DFT results

Calculations on Mn2Ir (space group Cmmm) with DFT (r2SCAN) yield a total magnetic moment per atom of 0.00 μB per atom.

Calculations on a (001) slab of potassium copper zinc telluride (KCuZnTe₂) (space group No. 119) with r²SCAN+rVV10 yield an ionization energy of 2.01 eV.

With full matrix elements in PBEsol, on HSE06's bands, we obtain for zinc aluminum sulfide (Zn₂Al₂S₅) (space group No. 4) an electron mobility calculated with full electron–phonon matrix elements of 240 cm²/(V s).

With DFT (r2SCAN), we obtain for hafnium tantalum nitride (HfTaN) (space group No. 129) a volume of 14.1 Å³ per atom.

Calculations on zinc titanium niobium oxide (ZnTiNb₂O₈) (space group No. 3) with hybrid DFT (HSE06) yield a calculated smallest direct gap of 4.21 eV.

Calculations on CdGaPS (space group No. 156) with DD-RSH-CAM with spin-orbit coupling yield a calculated electronic band gap of 2.41 eV.

Calculations on sodium niobium oxide (Na₃Nb₄O₁₂) (space group No. 1) with hybrid DFT (HSE06) yield a calculated electronic band gap of 1.86 eV.

With AMSET without the carriers' screening of phonons (r²SCAN's bands fitted to HSE06's, with spin-orbit coupling), we obtain for potassium gallium antimonide (KGaSb₄) (space group No. 62) an AMSET thermopower at n = 10¹⁹ cm⁻³ and T = 600 K of -257 uV/K, an intrinsic electron–polar-phonon scattering rate at 600 K of 28.0 per ps and a fraction of electron scattering due to polar phonons in the pure crystal at 600 K of 80 %.

With DFT (r2SCAN), we obtain for zinc tin sulfide (Zn₂SnS₄) (space group No. 121) a κL along the highest-κ direction at 300 K (r2SCAN, BTE) of 13.08 W/(m K).

Calculations on Bi₂STe₂ (space group No. 166) with strained cells' levels (r²SCAN, without spin-orbit coupling) yield a deformation potential constant for holes of 5.9 eV.

With vdW-DF3-opt2, we obtain for Ca2Zn (space group I4/mmm) a calculated electronic band gap of 0.00 eV.

With r²SCAN, from the Fermi surface, we obtain for magnesium titanium nitride (MgTi₄N₅) (space group No. 87) a mean plasma frequency of 5.04 eV.

With Boltzmann equation in r²SCAN, we obtain for Ag₂Al₂S₃Te (space group No. 5) a ratio of coherence conductivity κc to total lattice thermal conductivity κL at 300 K (BTE with the r2SCAN functional) of 17.53 %, an anisotropy factor κ_lat(max)/κ_lat(min) at T = 300 K from the BTE with the r2SCAN meta-GGA of 1.14, a lowest directional κL at 300 K (r2SCAN, phonon BTE) of 0.74 W/(m K), a mean fractional phonon linewidth at T = 300 K from r²SCAN Boltzmann transport calculations of 4.66 %, a lattice thermal conductivity (κxx + κyy + κzz)/3 at 300 K (r2SCAN, BTE) of 0.78 W/(m K) and an average lattice thermal conductivity at 300 K for a grain size of 20 nm (r2SCAN) of 0.52 W/(m K).

Calculations on nickel silicide (Ni₂Si) (space group No. 62) with DFT (r2SCAN) yield a bulk modulus of 215 GPa. Measurements on Ni2Si (Pnma) find a bulk modulus of 147 GPa (Pbnm, third-order Birch-Murnaghan fit to 75 GPa, X-ray diffraction).

With G0W0@r²SCAN, we obtain for titanium tantalum carbide (Ti₃TaC₄) (space group No. 65) a G0W0 electron lifetime at 2 eV of 10.5 fs, an electron λ_inel (2 eV, G₀W₀) of 4.5 nm, an electron λ_inel (5 eV, G₀W₀) of 1.2 nm, a τh at 2 eV (G₀W₀) of 15.4 fs and a hole λ_inel (2 eV, G₀W₀) of 11.0 nm.

Calculations on niobium molybdenum carbide (NbMoC) (space group No. 43) with r²SCAN+rVV10 yield a bulk modulus of 278 GPa.

With DFT (r2SCAN), we obtain for PdGa2 (space group Fm-3m) a heat of formation of -0.44 eV atom⁻¹.

With hybrid DFT (HSE06), we obtain for AgCu2PSe4 (space group I-42m) a volume of 22.1 Å³ per atom.

Calculations on nickel iron oxide (NiFe₂O₄) (space group No. 91) (temperature: 300) with r²SCAN+U yield a 4-phonon to total scattering rate ratio τ_4ph⁻¹/τ_tot⁻¹ for heat-carrying modes (phonon BTE, r2SCAN+U, 300 K) of 3.5 % and a MFP above which phonons contribute half of κL at 300 K from the Boltzmann transport equation with r²SCAN+U of 232.4 nm.

With Boltzmann equation in r²SCAN, with Ag's mass set to 24.3, we obtain for silver magnesium gallium telluride (AgMg₂GaTe₄) (space group No. 121) (temperature: 300, mass of: Ag, mass: 24.3) a r2SCAN Boltzmann-transport lattice thermal conductivity κ_lat at 300 K, averaged over x, y and z, with the mass of one element artificially changed of 6.05 W/(m K), a lattice thermal conductivity along the most conductive direction at 300 K (BTE, r2SCAN, atomic mass of one element changed) of 6.06 W/(m K), a lattice thermal conductivity along the least conductive direction at 300 K (BTE, r2SCAN, one element's atomic mass modified) of 6.04 W/(m K), a lattice thermal conductivity anisotropy κ_max/κ_min at 300 K with one element's mass changed (BTE, r2SCAN) of 1.00, a direction-averaged κL at 300 K without isotope scattering (r2SCAN phonon BTE, modified atomic mass for one element) of 6.18 W/(m K) and a mean fractional linewidth ⟨Γ/ω⟩ at T = 300 K from the phonon BTE (r2SCAN, one element assigned a different mass) of 2.30 %.

Calculations on Ag₂CdGeTe₄ (space group No. 82) with HSEsol yield a volume of 31.1 Å³ per atom.

Calculations on Ba₅In₄S₇Te₄ (space group No. 44) (temperature: 300) with Boltzmann equation in the hybrid HSE06 yield a direction-averaged lattice thermal conductivity κ_lat at 300 K from the HSE06 phonon BTE of 1.09 W/(m K), a smallest principal value of the HSE06 BTE lattice thermal conductivity tensor at 300 K of 0.59 W/(m K), a max/min LTC anisotropy at 300 K (DFT-HSE06 + BTE) of 3.20, an average fractional linewidth Γ/ω at T = 300 K from the HSE06 phonon BTE of 2.66 % and a relative coherence contribution to the lattice thermal conductivity at 300 K (BTE, HSE06) of 11.51 %.

With HSE06, on the structure from r²SCAN+rVV10, of the electrons alone, at long wavelengths, we obtain for perovskite CaO₃Ti (space group No. 62) a birefringence Δn calculated with HSE06 of 0.008 and a refractive index n (HSE06) of 2.237. Experimentally, it has a size of the birefringence of 0.017 (perovskite, at 589 nm) and a refractive index of 2.34 (perovskite, natural mineral).

With r²SCAN+U, we obtain for InMoO3 (space group P-1) a total magnetic moment per atom of 0.00 μB per atom.

With DFT (r2SCAN), we obtain for InGa2N3 (space group Cmc21) an aa component of the lattice thermal conductivity tensor at 300 K (BTE with r2SCAN force constants) of 62.91 W/(m K), a b-axis lattice thermal conductivity at 300 K from the Boltzmann transport equation with r2SCAN of 67.31 W/(m K), a c-axis κ_lat at 300 K from first-principles Boltzmann transport (r²SCAN) of 68.96 W/(m K), a phonon mean-free-path at a normalised accumulated thermal conductivity of 0.5 at 300 K (Peierls–Boltzmann equation, r²SCAN) of 441.1 nm, an isotopically pure average lattice thermal conductivity at 300 K (r2SCAN, BTE) of 70.22 W/(m K) and a four-phonon contribution to the total scattering rate of heat-carrying phonons at 300 K (BTE, r2SCAN) of 3.5 %.

With DFT (r2SCAN), we obtain for Al₅C₃N (space group No. 194) (treated as non-magnetic) a heat of formation of -0.49 eV atom⁻¹.

With DFT (r2SCAN), we obtain for the (111) surface of Fe4Ni5Zn (space group Pmmm) a γ_surf of 2.30 J m⁻².

With r²SCAN+U, we obtain for TlGdW2O8 (space group C2/c) a lowest zone-centre optical mode frequency of 45 cm-1.

With r²SCAN+rVV10, we obtain for Be₂Bi₃PSi₂ (space group No. 5) a total magnetic moment per atom of 0.00 μB per atom.

Calculations on Mg2(BO3)F (space group Pnma) with DFT (PBEsol) yield a shear modulus of elasticity of 59 GPa and a Young's modulus of 153 GPa.

With DFT (r2SCAN), we obtain for rhombohedral FHoO a volume of 12.8 Å³ per atom.

With DFT (r2SCAN), we obtain for sodium niobium nitride (NaNbN₂) (space group No. 166) a calculated smallest direct gap of 1.59 eV.